Calculated properties

Y at a Σ = 11 (332)[1-10] symmetric tilt GB in body-centred cubic Mo, substituted for Mo where the boundary is most open, one solute atom per 0.93 nm² of grain boundary
functional: r2SCAN
remark: this method missed its lab check
E_seg vs. substitutional solute in bulk Mo (E_seg < 0: segregation favored): -1.52 eV